Calculated properties

a mean-field microkinetic model on optB88-vdW//rev-vdW-DF2 (worse than guessing on published processes) run on thermal ALD cycle Ru(CH2CHCHCH2)(CO)3/purge/O2/purge/H2/purge for Ru growth on Ru(0001), doses: 10 Pa for 2 s then 100 Pa for 10 s then 100 Pa for 10 s, with 5 s purges (remark: this model missed its lab check; the precursor already loosens a ligand as it lands; the model has no sink for the precursor's carbon, so any that stays limits growth; self-limited growth) finished: net Ru gain per ALD cycle at a substrate temperature of 300 °C = 4.0 atoms/nm², net Ru gain per ALD cycle at a substrate temperature of 400 °C = 4.0 atoms/nm²